Calculated properties

Within r²SCAN, Cu3Mg2Si (P6_3/mmc) is found to have a density of 5.30 g/cm³, an energy above competing phases of -74 meV/atom, a cohesive energy of 3.54 eV/atom and a states at Fermi level of 0.20 per eV per atom.